Calculated properties

Q: What does PBE0-D3(BJ)/SMD//B3LYP-D4 with 12 explicit outer waters give for the ligand exchange [Ru(OH)4(H2O)2] + C6H8O7 → [Ru(C6H5O7)(OH)(H2O)2] + 3 H2O in water (ligand, in any protonation state: citrate) (remark: not checked against measurements, and ωB97M-V/SMD's mean absolute error on binding constants is 2.5 log units)?
A: The log10 of the equilibrium constant at 25 °C is 9.9.

Q: What does LC-ωPBE-D3(BJ)/SMD//B3LYP-D4 with no outer waters give for the ligand-exchange equilibrium [TeO(OH)2(H2O)] + C2H5NO2 ⇌ [TeO(C2H5NO2)(OH)2] + H2O in water (ligand, in any protonation state: glycinate) (remark: not checked against measurements, and ωB97M-V/SMD's mean absolute error on binding constants is 9.3 log units)?
A: The log10 of the equilibrium constant at 25 °C is 2.5.